cubic InPtSr in P213, (001) slab, 14.0 Å thick layer | r2SCAN | density of states within about 0.2 eV of the Fermi energy 0.480 states/eV per atom
monoclinic BiBr5Sr4 in C2/m, (100) slab, 9.2 Å thick layer | MGGAC | ionization potential (IP) 3.6 eV
monoclinic C5Ta2Ti4 in C2/m, (110) slab, 4.4 Å thick layer | AM05 | density of states within about 0.2 eV of the Fermi energy 0.587 states/eV per atom
orthorhombic Mo2Ta3W3 in Immm, (100) slab, 8.0 Å thick layer | vdW-DF3-opt2 (remark: doubtful: it includes the strain energy of another functional's geometry) | E_surf 3.9 J m⁻²
orthorhombic Ag2AsSe3 in Imm2, (010) slab, 18.0 Å thick layer | PBEsol | E_surf 0.3 J m⁻²
tetragonal CuIr2Ta in I4/mmm, (100) slab, 4.0 Å thick layer | r2SCAN | work function Φ 5.1 eV
cubic Hf3N4Sc in Pm-3m, neutral N vacancy (next to 4 Hf and 2 Sc), 32-atom supercell | LDA | density of states within about 0.4 eV of the Fermi energy 0.311 states/eV per atom
monoclinic Mg2PbPd3 in C2/m | vdW-DF-cx | density of states within about 0.4 eV of the Fermi energy 0.378 states/eV per atom